Relaxed structures from a DFT study of Zr on Si's site at the 90° Shockley partial in Si (Fd-3m)

They can include metastable forms and reference structures, such as a clean host or a free molecule. Learned potentials proposed many of the starting structures, and made any amorphous part.

The defect in the dipole's cell (Si575Zr, charge -1, net moment 1 μB), relaxed in r2SCAN:
576
Lattice="18.8602 -18.9094 0.0129 21.0645 18.9094 -0.0214 0 0 15.3992" pbc="T T T"
Si 19.644 -16.154 0.023
Si 21.83 -15.356 0.023
Si 15.079 -12.992 0.015
Si 21.735 -13.001 0.016
Si 17.298 -12.201 0.018
Si 23.918 -12.177 0.014
Si 10.548 -9.876 0.015
Si 17.262 -9.836 0.014
Si 23.882 -9.841 0.01
Si 19.485 -9.054 0.013
Si 19.51 -6.694 0.013
Si 26.083 -6.742 -0.001
Si 28.297 -6.029 0.019
Si 8.257 -5.89 0.011
Si 15.065 -5.896 0.007
Si 21.734 -5.908 0.011
Si 28.308 -3.722 0.037
Si 21.832 -3.55 0.012
Si 34.784 -3.601 0.006
Si 8.182 -3.516 0.001
Si 15.162 -3.529 0.007
Si 3.678 -2.763 0.023
Si 17.435 -2.753 0.008
Si 24.058 -2.764 0.008
Si 30.425 -2.778 0.03
Si 17.733 -0.403 0.016
Si 24.374 -0.418 0
Si 36.663 -0.399 0.002
Si 1.093 0.394 0.037
Si 19.972 0.398 0.002
Si 34.427 0.375 0.017
Si 27.042 2.625 -0.003
Si 20.263 2.747 0.01
Si 34.026 2.728 0.017
Si 7.344 2.788 0.005
Si 13.746 2.897 0.019
Si 29.382 3.356 0.044
Si 22.517 3.535 0.013
Si 15.953 3.614 0.01
Si 36.236 3.552 0.002
Si 29.375 5.771 0.008
Si 22.622 5.894 0.007
Si 16.013 5.951 0.009
Si 31.614 6.631 0.001
Si 18.225 6.716 0.005
Si 24.872 6.66 0.013
Si 24.896 9.03 0.006
Si 11.639 9.068 -0.012
Si 18.243 9.063 0.005
Si 27.132 9.812 0.013
Si 13.835 9.858 0.021
Si 20.454 9.85 0
Si 13.799 12.2 0.044
Si 20.416 12.206 -0.001
Si 27.102 12.191 0.002
Si 16 12.97 -0.002
Si 22.628 12.99 -0.003
Si 22.534 15.349 -0.003
Si 18.088 16.148 -0.001
Si 3.356 -0.402 0.086
Si 7.632 0.425 0.075
Si 13.346 0.615 0.266
Si 11.134 0.617 1.26
Si 11.716 -3.428 1.809
Si 10.58 2.869 1.763
Si 16.331 -16.142 1.946
Si 18.53 -15.347 1.948
Si 18.425 -12.991 1.942
Si 25.027 -12.962 1.926
Si 13.922 -12.232 1.94
Si 20.63 -12.205 1.94
Si 20.589 -9.851 1.936
Si 13.904 -9.849 1.931
Si 27.185 -9.818 1.908
Si 9.431 -9.053 1.942
Si 16.139 -9.053 1.942
Si 22.793 -9.059 1.937
Si 29.407 -9.097 1.931
Si 29.387 -6.779 1.939
Si 16.165 -6.68 1.944
Si 22.809 -6.715 1.936
Si 9.432 -6.646 1.931
Si 18.409 -5.904 1.941
Si 25.017 -5.946 1.927
Si 11.683 -5.828 1.871
Si 25.084 -3.607 1.93
Si 18.509 -3.541 1.945
Si 27.281 -2.855 1.937
Si 20.756 -2.753 1.938
Si 33.732 -2.807 1.941
Si 14.052 -2.701 1.911
Si 27.769 -0.56 1.91
Si 33.324 -0.505 1.895
Si 21.009 -0.399 1.939
Si 23.264 0.385 1.908
Si 37.722 0.407 1.923
Si 23.623 2.728 1.929
Si 4.08 2.757 1.938
Si 16.967 2.76 1.938
Si 32.786 3.44 1.93
Si 19.195 3.548 1.936
Si 25.931 3.457 1.925
Si 6.231 3.605 1.909
Si 12.714 3.733 1.923
Si 25.999 5.838 1.925
Si 32.759 5.83 1.923
Si 19.298 5.904 1.93
Si 12.736 6.041 1.93
Si 28.267 6.59 1.945
Si 21.524 6.694 1.929
Si 8.344 6.769 1.865
Si 14.946 6.756 1.932
Si 28.273 8.999 1.931
Si 14.944 9.088 1.936
Si 21.555 9.054 1.927
Si 23.782 9.837 1.926
Si 17.147 9.859 1.927
Si 17.107 12.202 1.925
Si 23.753 12.203 1.925
Si 19.302 12.995 1.923
Si 25.978 13 1.926
Si 19.205 15.347 1.918
Si 21.394 16.142 1.919
Si 21.089 18.503 1.928
Si 31.538 -5.894 1.967
Si 4.832 -3.542 1.951
Si 31.521 -3.518 2.001
Si 7.055 -2.711 1.959
Si 14.526 -0.372 2.011
Si 4.484 0.41 2.007
Si 16.741 0.405 1.964
Si 30.548 2.521 1.956
Si 6.796 -0.343 2.111
Zr 30.561 -0.253 2.083
Si 11.235 -0.343 3.467
Si 26.561 0.291 3.747
Si 9.471 3.684 3.699
Si 26.088 -9.069 3.841
Si 12.775 -9.035 3.848
Si 12.788 -6.635 3.827
Si 28.309 -3.723 3.844
Si 10.656 -2.65 3.757
Si 24.314 -0.418 3.823
Si 36.67 -0.395 3.847
Si 34.419 0.376 3.768
Si 34.028 2.727 3.836
Si 13.687 2.785 3.829
Si 22.524 3.536 3.849
Si 36.239 3.549 3.847
Si 22.631 5.899 3.849
Si 9.453 6.009 3.766
Si 31.613 6.623 3.849
Si 24.883 6.668 3.841
Si 18.233 9.045 3.848
Si 24.912 9.045 3.845
Si 27.153 9.843 3.845
Si 20.408 12.195 3.847
Si 27.145 12.239 3.844
Si 22.618 12.98 3.848
Si 22.517 15.338 3.844
Si 18.106 16.153 3.844
Si 19.653 -16.148 3.874
Si 21.838 -15.345 3.875
Si 15.083 -12.998 3.863
Si 21.737 -12.994 3.866
Si 17.301 -12.205 3.867
Si 23.929 -12.197 3.861
Si 10.547 -9.882 3.863
Si 23.889 -9.854 3.858
Si 17.266 -9.843 3.863
Si 19.487 -9.059 3.862
Si 19.513 -6.699 3.862
Si 26.084 -6.743 3.853
Si 28.299 -6.03 3.859
Si 15.048 -5.87 3.867
Si 21.735 -5.909 3.861
Si 8.32 -5.811 3.864
Si 21.834 -3.553 3.86
Si 34.804 -3.596 3.867
Si 15.12 -3.493 3.874
Si 8.308 -3.395 3.857
Si 3.654 -2.771 3.867
Si 24.058 -2.77 3.853
Si 17.411 -2.741 3.872
Si 3.338 -0.409 3.875
Si 17.702 -0.39 3.932
Si 1.107 0.402 3.855
Si 13.432 0.426 3.905
Si 19.965 0.399 3.89
Si 27.031 2.628 3.856
Si 20.27 2.749 3.86
Si 7.299 2.891 3.86
Si 29.394 3.31 3.889
Si 15.903 3.561 3.858
Si 29.379 5.743 3.881
Si 15.992 5.915 3.854
Si 18.209 6.693 3.853
Si 11.646 6.775 3.853
Si 11.639 9.094 3.858
Si 20.444 9.838 3.851
Si 13.839 9.87 3.851
Si 13.807 12.21 3.856
Si 16.009 12.975 3.855
Si 30.412 -2.753 3.978
Si 7.708 0.6 4.127
Si 29.749 -0.493 4.6
Si 9.91 0.607 5.129
Si 27.604 -0.622 5.612
Si 10.449 2.852 5.631
Si 11.705 -3.437 5.742
Si 33.454 -0.411 5.723
Si 8.359 6.749 5.716
Si 16.322 -16.148 5.799
Si 18.524 -15.353 5.802
Si 18.423 -12.995 5.795
Si 25.026 -12.946 5.799
Si 13.946 -12.205 5.785
Si 20.628 -12.207 5.793
Si 20.587 -9.853 5.79
Si 13.915 -9.831 5.773
Si 27.195 -9.827 5.761
Si 9.428 -9.056 5.786
Si 22.793 -9.064 5.783
Si 29.4 -9.06 5.791
Si 16.149 -9.047 5.785
Si 9.43 -6.653 5.786
Si 16.175 -6.68 5.782
Si 22.806 -6.719 5.786
Si 29.393 -6.737 5.797
Si 25.014 -5.952 5.779
Si 31.584 -5.951 5.805
Si 18.418 -5.904 5.785
Si 11.676 -5.835 5.765
Si 4.816 -3.559 5.782
Si 25.071 -3.621 5.782
Si 31.565 -3.617 5.827
Si 18.522 -3.545 5.785
Si 27.28 -2.916 5.77
Si 20.77 -2.752 5.785
Si 33.71 -2.775 5.775
Si 7.025 -2.714 5.773
Si 14.012 -2.695 5.823
Si 21.057 -0.402 5.791
Si 4.322 0.404 5.828
Si 23.297 0.393 5.763
Si 37.762 0.408 5.759
Si 23.614 2.74 5.774
Si 4.084 2.769 5.787
Si 16.954 2.756 5.788
Si 19.191 3.541 5.783
Si 25.901 3.492 5.752
Si 32.873 3.507 5.784
Si 6.24 3.628 5.804
Si 12.662 3.586 5.756
Si 12.706 5.931 5.762
Si 19.296 5.901 5.779
Si 25.985 5.864 5.767
Si 32.791 5.879 5.773
Si 28.244 6.63 5.769
Si 14.912 6.717 5.772
Si 21.527 6.684 5.776
Si 21.554 9.045 5.774
Si 28.262 9.023 5.77
Si 14.926 9.063 5.772
Si 17.14 9.827 5.772
Si 23.783 9.823 5.772
Si 17.111 12.168 5.766
Si 23.748 12.19 5.769
Si 19.302 12.987 5.771
Si 25.97 12.985 5.767
Si 19.214 15.343 5.767
Si 21.405 16.142 5.774
Si 21.145 18.511 5.776
Si 6.53 -0.378 5.886
Si 16.583 0.413 5.859
Si 30.652 2.665 5.861
Si 14.262 -0.333 5.954
Si 31.255 0.357 6.139
Si 9.813 -0.374 7.314
Si 10.403 -2.684 7.599
Si 26.686 0.336 7.586
Si 34.513 0.365 7.643
Si 9.467 3.675 7.59
Si 9.444 5.998 7.642
Si 19.655 -16.15 7.727
Si 21.839 -15.348 7.726
Si 15.077 -12.996 7.717
Si 21.745 -12.991 7.718
Si 17.297 -12.202 7.72
Si 23.928 -12.162 7.715
Si 10.548 -9.87 7.714
Si 17.262 -9.837 7.715
Si 23.899 -9.82 7.711
Si 12.783 -9.053 7.698
Si 19.486 -9.052 7.714
Si 26.106 -9.038 7.687
Si 12.81 -6.668 7.677
Si 19.513 -6.691 7.715
Si 26.123 -6.699 7.701
Si 8.255 -5.889 7.709
Si 15.065 -5.895 7.708
Si 21.739 -5.903 7.712
Si 28.336 -5.932 7.72
Si 28.383 -3.589 7.723
Si 34.805 -3.624 7.679
Si 8.181 -3.515 7.701
Si 15.164 -3.528 7.709
Si 21.841 -3.544 7.714
Si 3.679 -2.765 7.724
Si 17.437 -2.751 7.711
Si 24.074 -2.757 7.705
Si 17.747 -0.401 7.722
Si 24.397 -0.409 7.66
Si 36.73 -0.406 7.683
Si 19.994 0.397 7.711
Si 20.269 2.748 7.709
Si 27.019 2.688 7.668
Si 34.026 2.705 7.715
Si 7.343 2.788 7.705
Si 13.747 2.896 7.718
Si 29.335 3.435 7.704
Si 22.525 3.532 7.705
Si 36.235 3.549 7.71
Si 15.952 3.619 7.706
Si 29.36 5.827 7.697
Si 22.624 5.892 7.704
Si 16.011 5.958 7.702
Si 31.611 6.638 7.693
Si 11.647 6.743 7.681
Si 18.226 6.717 7.703
Si 24.874 6.655 7.7
Si 24.896 9.026 7.7
Si 11.642 9.065 7.686
Si 18.243 9.063 7.702
Si 13.844 9.84 7.702
Si 20.455 9.847 7.699
Si 27.13 9.813 7.699
Si 13.818 12.173 7.714
Si 20.417 12.203 7.698
Si 27.101 12.191 7.695
Si 16.015 12.95 7.684
Si 22.629 12.986 7.698
Si 22.535 15.345 7.699
Si 18.104 16.137 7.69
Si 30.598 -2.843 7.809
Si 3.369 -0.403 7.796
Si 1.115 0.398 7.755
Si 7.629 0.424 7.776
Si 13.346 0.615 7.966
Si 31.176 -0.609 8.298
Si 11.134 0.617 8.958
Si 33.335 -0.601 9.411
Si 11.715 -3.425 9.508
Si 10.581 2.868 9.462
Si 16.334 -16.147 9.647
Si 18.533 -15.346 9.649
Si 18.428 -12.989 9.642
Si 25.027 -12.963 9.626
Si 13.899 -12.256 9.638
Si 20.634 -12.198 9.64
Si 13.892 -9.863 9.63
Si 20.597 -9.842 9.636
Si 27.185 -9.822 9.607
Si 16.131 -9.062 9.641
Si 29.401 -9.098 9.623
Si 9.43 -9.044 9.64
Si 22.805 -9.042 9.636
Si 29.393 -6.779 9.628
Si 16.163 -6.685 9.644
Si 22.829 -6.692 9.634
Si 9.432 -6.641 9.63
Si 18.408 -5.905 9.641
Si 25.044 -5.908 9.626
Si 11.682 -5.824 9.57
Si 25.133 -3.556 9.63
Si 18.513 -3.54 9.646
Si 33.748 -2.895 9.626
Si 27.351 -2.787 9.65
Si 14.052 -2.699 9.611
Si 20.765 -2.75 9.639
Si 21.057 -0.399 9.643
Si 27.574 -0.427 9.597
Si 23.339 0.384 9.617
Si 37.719 0.402 9.631
Si 23.627 2.735 9.629
Si 4.083 2.756 9.64
Si 16.969 2.767 9.636
Si 32.74 3.383 9.624
Si 19.2 3.549 9.636
Si 25.923 3.475 9.627
Si 6.232 3.604 9.61
Si 12.714 3.731 9.621
Si 32.724 5.799 9.618
Si 19.299 5.905 9.63
Si 25.993 5.854 9.626
Si 12.737 6.038 9.627
Si 28.251 6.631 9.639
Si 21.528 6.691 9.629
Si 8.344 6.765 9.563
Si 14.947 6.754 9.63
Si 28.264 9.027 9.628
Si 14.946 9.085 9.633
Si 21.555 9.052 9.628
Si 23.784 9.831 9.626
Si 17.149 9.855 9.628
Si 17.108 12.197 9.626
Si 23.753 12.198 9.626
Si 19.303 12.99 9.624
Si 25.978 12.995 9.625
Si 19.203 15.34 9.62
Si 21.393 16.139 9.621
Si 21.089 18.5 9.636
Si 31.591 -6.029 9.685
Si 31.584 -3.716 9.719
Si 4.832 -3.546 9.652
Si 7.054 -2.712 9.66
Si 14.529 -0.37 9.711
Si 4.488 0.409 9.716
Si 16.745 0.41 9.664
Si 30.381 2.668 9.683
Si 6.798 -0.345 9.815
Si 29.773 0.37 9.821
Si 11.234 -0.342 11.165
Si 34.273 0.336 11.427
Si 9.472 3.681 11.398
Si 26.086 -9.069 11.538
Si 12.775 -9.031 11.547
Si 12.789 -6.631 11.526
Si 28.299 -6.034 11.547
Si 10.655 -2.649 11.456
Si 36.579 -0.411 11.503
Si 33.993 2.705 11.529
Si 13.688 2.786 11.529
Si 36.217 3.531 11.537
Si 9.452 6.004 11.464
Si 31.613 6.636 11.55
Si 11.645 6.769 11.549
Si 24.912 9.045 11.549
Si 27.144 12.24 11.547
Si 22.616 12.978 11.549
Si 22.513 15.336 11.547
Si 18.099 16.147 11.546
Si 19.653 -16.15 11.575
Si 21.838 -15.346 11.574
Si 15.068 -13.012 11.559
Si 21.737 -12.995 11.565
Si 17.291 -12.214 11.563
Si 23.928 -12.197 11.559
Si 10.548 -9.871 11.56
Si 23.889 -9.853 11.557
Si 17.262 -9.848 11.56
Si 19.486 -9.059 11.56
Si 19.518 -6.698 11.559
Si 26.086 -6.741 11.55
Si 15.049 -5.868 11.566
Si 21.741 -5.902 11.558
Si 8.319 -5.81 11.565
Si 28.326 -3.723 11.559
Si 34.802 -3.606 11.586
Si 15.121 -3.491 11.572
Si 21.848 -3.545 11.558
Si 8.308 -3.395 11.557
Si 30.478 -2.888 11.629
Si 3.651 -2.775 11.568
Si 24.077 -2.755 11.555
Si 17.412 -2.738 11.569
Si 3.331 -0.413 11.581
Si 17.713 -0.387 11.626
Si 24.365 -0.404 11.578
Si 26.626 0.348 11.594
Si 1.095 0.398 11.566
Si 13.43 0.428 11.602
Si 19.983 0.399 11.584
Si 20.276 2.75 11.561
Si 27.006 2.693 11.592
Si 7.3 2.888 11.56
Si 29.326 3.449 11.633
Si 22.532 3.534 11.556
Si 15.903 3.565 11.558
Si 29.357 5.835 11.59
Si 15.991 5.92 11.557
Si 22.632 5.898 11.552
Si 18.209 6.695 11.554
Si 24.884 6.666 11.553
Si 18.231 9.047 11.552
Si 11.638 9.086 11.551
Si 13.85 9.829 11.571
Si 20.443 9.838 11.553
Si 27.152 9.847 11.553
Si 13.827 12.153 11.596
Si 20.405 12.195 11.552
Si 16.009 12.963 11.563
Si 7.711 0.598 11.829
Si 29.985 -0.615 11.919
Si 9.913 0.607 12.831
Si 10.45 2.852 13.331
Si 11.706 -3.436 13.441
Si 27.839 -0.636 13.44
Si 37.674 0.393 13.445
Si 8.357 6.743 13.413
Si 16.306 -16.154 13.489
Si 18.513 -15.359 13.495
Si 18.416 -12.999 13.491
Si 25.024 -12.95 13.497
Si 13.946 -12.204 13.483
Si 20.624 -12.21 13.49
Si 20.586 -9.853 13.487
Si 13.916 -9.829 13.47
Si 27.19 -9.835 13.457
Si 9.429 -9.055 13.489
Si 22.792 -9.061 13.481
Si 29.398 -9.075 13.483
Si 16.15 -9.047 13.483
Si 29.385 -6.757 13.488
Si 9.431 -6.653 13.486
Si 16.176 -6.68 13.479
Si 22.81 -6.713 13.483
Si 31.577 -5.971 13.523
Si 18.419 -5.904 13.482
Si 25.019 -5.939 13.476
Si 11.677 -5.834 13.464
Si 4.816 -3.56 13.483
Si 25.086 -3.599 13.482
Si 18.523 -3.544 13.48
Si 27.307 -2.916 13.489
Si 20.771 -2.751 13.482
Si 33.683 -2.79 13.493
Si 7.025 -2.715 13.473
Si 14.012 -2.694 13.521
Si 21.058 -0.402 13.495
Si 33.429 -0.431 13.468
Si 4.323 0.402 13.526
Si 16.581 0.414 13.55
Si 23.299 0.394 13.492
Si 31.251 0.408 13.529
Si 23.614 2.742 13.491
Si 30.638 2.703 13.506
Si 4.083 2.767 13.486
Si 16.953 2.757 13.486
Si 19.191 3.542 13.481
Si 25.899 3.496 13.51
Si 32.869 3.517 13.479
Si 6.239 3.625 13.503
Si 12.662 3.588 13.456
Si 12.705 5.933 13.462
Si 19.295 5.901 13.479
Si 25.984 5.867 13.489
Si 32.79 5.886 13.472
Si 28.24 6.643 13.507
Si 14.913 6.711 13.485
Si 21.526 6.685 13.478
Si 21.554 9.046 13.476
Si 28.261 9.032 13.485
Si 14.928 9.054 13.498
Si 17.138 9.83 13.48
Si 23.782 9.824 13.475
Si 17.105 12.175 13.481
Si 23.748 12.19 13.471
Si 19.296 12.993 13.476
Si 25.97 12.984 13.471
Si 19.204 15.351 13.476
Si 21.396 16.143 13.474
Si 21.088 18.507 13.466
Si 31.54 -3.642 13.554
Si 6.531 -0.379 13.586
Si 14.26 -0.331 13.65
Si 29.749 -0.52 15.033
Si 9.815 -0.375 15.015
Si 10.405 -2.684 15.299
Si 9.467 3.677 15.29
Si 9.443 6 15.342
Si 12.784 -9.055 15.398
Si 26.086 -9.07 15.383
Si 12.81 -6.67 15.375
Si 26.667 0.262 15.385
Si 11.647 6.745 15.382
